Simulation summary

When initially bare Ni(111), after adsorbing 1.6 H per nm² (0.62 nm² cell) is calculated with r2SCAN+rVV10 (remark: from a provisional projection), the mean H-Ni ICOHP (added H bonded to 3 Ni, in an fcc hollow) is -1.48 eV and the mean H-Ni bond order ICOBI (added H bonded to 3 Ni, in an fcc hollow) is 0.20.